WMoSTe2Se [Pmn21] by PBE+D3(BJ) => V/N 21.3 Å3/atom
monoclinic gold copper antimonide AuCu3Sb4 [P2/m] by GGA-PBEsol => density 9.081 g cm⁻³, nearest-neighbor distance averaged over all atoms 2.639 Å, cell length a 5.181 Å, cell length b 4.213 Å, c lattice constant 7.328 Å, angle β between the conventional lattice vectors a and c 90.03 deg
tetragonal calcium fluoride CaF2 [P42/mnm], +3.6% biaxial strain in the (001) plane, other dimensions held by GGA-PBE => ε(0) 7.1 [experiment: unstrained CaF2 (cubic, Fm-3m): static permittivity = 6.81 (single crystal, 300 K)]
hexagonal BAs [P63/mmc] by DFT-LDA (remark: doubtful) => Voigt–Reuss–Hill shear modulus 40.72 GPa, Young's modulus (Voigt–Reuss–Hill average) 100.4 GPa, C11 344.2 GPa, C12 107.9 GPa, C13 -2.18 GPa, C33 26.21 GPa [experiment: BAs (cubic, F-43m): Young's modulus = 388 GPa (single crystal); BAs (zincblende, F-43m): shear modulus = 128 GPa (single crystal, averaged)]